First-principles data

formula & space group & functional & lowest plasma energy ħω_p over all polarisations [eV] & second-largest principal plasma energy ħω_p as a fraction of the largest & fraction of incident solar radiation absorbed by a flat surface [%] & daylight transmittance at a film thickness of 10 nm [%] & −Re(ε)/Im(ε) at a wavelength of 633 nm & reflectance at 633 nm [%] \\
\hline
MgNOTi & #123 & DFT (r2SCAN) & 2.30 & 1 & 46 & 89 & 2.17 & 53 \\